DFT results

The (100) surface of Fe2ZrSi2 in I4/mmm (3.8 Å film) was studied in PBEsol (remark: doubtful), where its surface energy equals 2.66 J/m². As measured, Ag (Fm-3m) has a mean surface energy of 1.14 J/m². The (10-10) surface of hcp Ag in P63/mmc (12.4 Å film) was studied in revPBE, where its surface energy equals 0.78 J/m². Within PBE, a tetragonal CNTi<sub>2</sub>(1 1 0) slab in P4/mmm (6.4 Å thin film) is found to have a surface energy of 1.41 J/m². Measurements on Sn (I41/amd) find a mean surface energy of 0.68 J/m² (polycrystal). a β-tin(1 0 0) slab in I4<sub>1</sub>/amd (8.9 Å thin film) was studied in PET-OMat-S (machine-learned potential), where its surface energy equals 0.36 J/m².